Simulation summary

Ti₂Ta₂Zn in Fmmm, (010) surface, film 6.5 angstroms in thickness
functional: GGA-PBEsol
work function: 4.50 eV

calcium molybdate in C2/m, point defect Lu_Ca (site 1 of 2), site fraction 1/4
functional: GGA-PBEsol
lattice constant a: 10.98 Å
lattice constant b: 9.837 Å
lattice constant c: 7.434 Å
mean distance from the doped site to its 6 nearest neighbours: 2.228 Å
change in volume per atom: -2.570 %

Ag₂WSe₄, point defect Ta_W in a sheet, site fraction 1/4
functional: rev-vdW-DF2
theoretical widest gap near the Fermi level: 1.025 eV
theoretical gap between filled and empty levels: 0.000 eV

Cd₄Se₃Te in R3m, (112̄0) surface, film 10.9 angstroms in thickness
functional: HISS
ionization potential: 6.25 eV

MgSn₄Te₅ in C2/m, point defect In_Sn (site 2 of 2), site fraction 1/12
functional: rev-vdW-DF2
remark: doubtful: it includes the strain energy of another functional's geometry
substitution energy: 0.09 eV

Co3Ni3Cu in R3m
functional: GGA-PBEsol
density of states within about 0.4 eV of the Fermi level: 1.098 states/eV per atom
spin polarisation near the Fermi level: -59.20 %
largest spin moment on one atom: 1.716 μB

Ca₂PtZn₃Ga₄ in P4̄m2, point defect Ga_Ca⁰, vs. pure elements, 30 atoms/cell
functional: BLYP
remark: doubtful: it includes the strain energy of another functional's geometry
formation energy: 2.71 eV

GdCuS2 in P21/c, (110) surface, 9.3 Å film
functional: HSE
net magnetic moment: 1.75 μB per atom

YCoRuGe₂ in I4̄m2, (100) surface, film 4.0 angstroms in thickness
functional: rMGGAC
remark: doubtful
net magnetic moment: 0.34 μB per atom

RbScTl2I6 in R3, Mg substituting for Tl (site 1 of 2), 1 in 6
functional: MS0
remark: doubtful: it includes the strain energy of another functional's geometry
substitution energy: 0.26 eV

Y₂I₃ in C2/m, point defect Ti_Y (9-fold site), site fraction 1/12
functional: optB86b-vdW
net spin moment of the cell: 1.001 μB
largest spin moment on one atom: 1.164 μB

MgRh₂Si in Cmcm, (001) surface, film 17.5 angstroms in thickness
functional: HISS
density of states within about 0.2 eV of the Fermi level: 0.308 states/eV per atom

Nb₁₂Cu₃Pb in Fm3̄
functional: HSEsol
theoretical band gap: 0.00 eV

silicon disulfide in P2₁/c, point defect Zn_Si, site fraction 1/12
functional: r²SCAN+D3(BJ)
substitution energy: 3.19 eV

Sc₆RuP₂ in P6̄2m
functional: GGA-PBEsol
elastic constant C33: 132.9 GPa
elastic constant C44: 68.77 GPa
Poisson's ratio (Hill average): 0.301
longitudinal speed of sound in a polycrystal: 6.012 km/s
transverse speed of sound in a polycrystal: 3.208 km/s
elastic Debye temperature: 402.9 K

CrFe₂AlC in P4/mmm
functional: r²SCAN
density of states within about 0.4 eV of the Fermi level: 0.702 states/eV per atom
spin polarisation near the Fermi level: -39.51 %
largest spin moment on one atom: 2.033 μB

HfNbMn₂ in Fm3̄m, (110) surface, film 4.3 angstroms in thickness
functional: PBEsol+SOC
work function: 4.07 eV

Pt2In3, (0001) film, about 11 Å thick, with Sn for the outermost In
functional: r²SCAN
work function: 4.40 eV

Bi12SnO20 in I23
functional: MACE-MPA-0+D3(BJ) (machine-learned potential)
bulk modulus: 55 GPa

TiF3 in Pm-3m, Cl substituting for F, 1 in 24
functional: TM
density of states within about 0.4 eV of the Fermi level: 0.459 states/eV per atom
spin polarisation near the Fermi level: 96.90 %
net spin moment of the cell: 8 μB
largest spin moment on one atom: 1.021 μB

SrCaCu₂P₂ in P3̄m1, point defect Va_Ca⁰, 24-site supercell
functional: GGA-PBEsol
density of states within about 0.4 eV of the Fermi level: 0.223 states/eV per atom

ScRhCu₂ in P4/mmm, point defect Va_Sc⁰, 32-site supercell
functional: optB88-vdW
density of states within about 0.4 eV of the Fermi level: 0.271 states/eV per atom

InMnVF6 in P312, (11-20) surface, 5.5 Å film
functional: r²SCAN
electron affinity: 3.38 eV

Sn₂Si₂CGe₃ in Cmm2
functional: GFN1-xTB (tight binding)
bulk modulus: 83 GPa

WMo₄Se₁₀ in Cm, two-dimensional structure, 1L
functional: HSE06+D3(BJ)
theoretical smallest direct gap: 1.917 eV
hole mass (harmonic mean over directions): 0.502 m_e
experimental value: bulk Mo0.8W0.2Se2 (alloy, P63/mmc): smallest direct gap 1.55 eV (single crystal, 300 K, A exciton transition energy, exciton binding not added, piezoreflectance)

BaNi₂Si in P6₃/mmc
functional: SevenNet-l3i5 (machine-learned potential)
shear modulus (Hill average): 26.58 GPa
Young's modulus (Hill average): 71.13 GPa
elastic constant C11: 145.6 GPa
elastic constant C12: 55.28 GPa
elastic constant C13: 39.87 GPa
elastic constant C33: 108.2 GPa

Ti3Ni in P4/mmm
functional: r²SCAN
volume: 15.1 Å³ per atom

Mg₅RhAg in P4/mmm, point defect Ni_Rh, site fraction 1/4
functional: GGA-PBEsol
substitution energy: 0.93 eV

Sr₉In₃O₂ in P3̄
functional: HSEsol
density of states within about 0.4 eV of the Fermi level: 0.703 states/eV per atom

Cd4HgSe2Te3 in Cm
functional: MS-B86bl
theoretical gap between filled and empty levels: 0.099 eV

SrBiSe₂F, point defect Ti_Bi in a sheet, site fraction 1/4
functional: GGA-PBEsol
theoretical gap between filled and empty levels: 0.000 eV

Co₆HfTi₂Si₆ in Fmmm
functional: LDA
density of states within about 0.4 eV of the Fermi level: 0.632 states/eV per atom